With optB88-vdW//rev-vdW-DF2, we obtain for atomic I adsorbed on Ni/Si-terminated NiSi(111) precovered with 1.9 (EtCp) per nm² (1.54 nm² cell) (remark: the same calculation in rev-vdW-DF2 missed its lab check on clean surfaces; the clean surface's cell may differ in width) a change in E_ads with respect to the pristine surface (positive = less strongly bound) of -0.13 eV.

Calculations on Rh(CH2CHCH2)3 adsorbed on NH-precovered Rh(211) with 7.9 NH per nm² (1.78 nm² cell) with rev-vdW-DF2 (remark: this method missed its lab check on clean surfaces; an adsorbed state may be short-lived; it may split as it lands) yield a change in E_ads with respect to the pristine surface (positive = less strongly bound) of 2.59 eV.

Calculations on O-precovered Mo(110) (10.7 O per nm²) with adsorbed MoO2Br (1.12 nm² cell) with RPBE//rev-vdW-DF2 (remark: the same calculation in rev-vdW-DF2 missed its lab check on clean surfaces; the layer rearranges into a higher form than its reference, and a lower one may exist; an adsorbed state may be short-lived; the layer has a lower arrangement that the search missed) yield a change in E_ads with respect to the pristine surface (positive = less strongly bound) of 1.85 eV.

With rev-vdW-DF2, we obtain for Ru(hfac)2(CO)2 adsorbed on Ru(0001) precovered with 15.7 Zn per nm² (1.59 nm² cell, hfac: hexafluoroacetylacetonate) (remark: this method missed its lab check on clean surfaces; the clean surface was searched harder than the layer; it binds differently on the clean surface) a change in E_ads with respect to the pristine surface (positive = less strongly bound) of 2.90 eV.

With r2SCAN+rVV10//rev-vdW-DF2, we obtain for Ir(CH2CHCH2)3 adsorbed on NH-precovered Ir(111) with 3.7 NH per nm² (1.61 nm² cell) (remark: the same calculation in rev-vdW-DF2 missed its lab check on clean surfaces; the layer rearranges into a lower form than its reference; the search may have missed a lower arrangement of the layer; it binds differently on the clean surface) a change in E_ads with respect to the pristine surface (positive = less strongly bound) of 0.63 eV.

With optB88-vdW//rev-vdW-DF2, we obtain for SiHI2 adsorbed on Si-terminated MnP-type RhSi(011) (axes b < a < c) precovered with 4.4 PF3 per nm² (1.58 nm² cell) (remark: the same calculation in rev-vdW-DF2 missed its lab check on clean surfaces; an adsorbed state may be short-lived) a change in E_ads with respect to the pristine surface (positive = less strongly bound) of 1.50 eV.

With optB88-vdW//rev-vdW-DF2, we obtain for AlH3(N(CH3)3) adsorbed on Al-terminated θ-CuAl2(001) precovered with 2.2 hfac per nm² (1.83 nm² cell, hfac: hexafluoroacetylacetonate) (remark: the same calculation in rev-vdW-DF2 missed its lab check on clean surfaces; the surface itself rearranges; the layer rearranges into a lower form than its reference; the layer has a lower arrangement that the search missed; the search may have missed a lower arrangement of the layer; the clean surface's cell may differ in width) a change in E_ads with respect to the pristine surface (positive = less strongly bound) of -0.45 eV.

With RPBE//rev-vdW-DF2, we obtain for atomic Co adsorbed on Co/Si-terminated CoSi(100) precovered with 15.4 Si per nm² (1.56 nm² cell) (remark: the same calculation in rev-vdW-DF2 missed its lab check on clean surfaces; the surface itself rearranges; the layer is metastable; the clean surface's cell may differ in width) a change in E_ads with respect to the pristine surface (positive = less strongly bound) of -2.15 eV.

Calculations on MoO2Br on Si-terminated Mo3Si(110) with 17.7 preadsorbed Si atoms per nm² (1.35 nm² cell) with optB88-vdW//rev-vdW-DF2 (remark: the same calculation in rev-vdW-DF2 missed its lab check on clean surfaces; the surface itself rearranges; the search may have missed a lower arrangement of the layer; the clean surface was searched harder than the layer) yield a change in E_ads with respect to the pristine surface (positive = less strongly bound) of 0.51 eV.

Calculations on SiH2Cl2* on TaSi2(10-12) (Si-terminated) with 7.9 Br per nm² pre-adsorbed (1.53 nm² cell) with r2SCAN+rVV10//rev-vdW-DF2 (remark: the same calculation in rev-vdW-DF2 missed its lab check on clean surfaces; the surface itself rearranges; an adsorbed state may be short-lived; it may split as it lands; the layer has a lower arrangement that the search missed; may include a further rebuilding of the surface; it binds differently on the clean surface) yield a change in E_ads with respect to the pristine surface (positive = less strongly bound) of 0.58 eV.

With r2SCAN+rVV10//rev-vdW-DF2, we obtain for atomic silicon on the Ni-terminated (100) surface of δ-Ni2Si (lattice axes b < a < c), precovered with 3.8 SiCl per nm² (1.05 nm² cell) (remark: the same calculation in rev-vdW-DF2 missed its lab check on clean surfaces; the surface itself rearranges) a change in E_ads with respect to the pristine surface (positive = less strongly bound) of -0.08 eV.

With RPBE//rev-vdW-DF2, we obtain for Al(CH3)3 on Al/Sc-terminated Al3Sc(111) with preadsorbed Cp (3.0 nm⁻²) (2.03 nm² cell) (remark: the same calculation in rev-vdW-DF2 missed its lab check on clean surfaces; the surface itself rearranges; may include a further rebuilding of the surface; the clean surface's cell may differ in width; it binds differently on the clean surface) a change in E_ads with respect to the pristine surface (positive = less strongly bound) of 0.39 eV.